Simulation summary

rhombohedral Tl2O (thallium(I) oxide) (R-3m, no. 166), 2D form, 1 layer by rev-vdW-DF2 -> electron affinity (EA) 4.00 eV
CdZn4S3Te2 (Imm2), (010) surface, 8.1 Å film by r2SCAN+D3(BJ) -> electron affinity (EA) 3.71 eV
orthorhombic ordered In0.2Ga0.8As0.8Sb0.2 (010) (Imm2, no. 44), 8.3 Å film by GGA-PBEsol -> electron affinity (EA) 4.00 eV
monoclinic BaGaSnSb3 (barium gallium tin antimonide) (P21/m, no. 11), (010)-oriented surface, 9.0 Å film by r²SCAN -> electron affinity (EA) 4.01 eV
monoclinic ordered Sc0.5Ga0.5N (010) (Cm, no. 8), 8.4 Å film by HSE -> electron affinity (EA) 2.08 eV
monoclinic AgGe2As3 (010) (Cc, no. 9), 12.2 Å film by r²SCAN -> electron affinity (EA) 4.62 eV
AgBr (silver bromide), slab cut parallel to the (110) plane, about 14 Å thick, with Rb for the outermost Ag by GGA-PBEsol -> electron affinity (EA) 1.13 eV
cubic PbTe2 (lead telluride) (Pa-3, no. 205), (001)-oriented surface, 15.3 Å film by HLE16 -> electron affinity (EA) 4.44 eV